First-principles data

| Formula | Space group | Method | Electronic density of states near the Fermi level (within about 0.4 eV) [states/eV per atom] |
|---|---|---|---|
| Ru3Mo3Ni2 | #99 | N12 | 0.896 |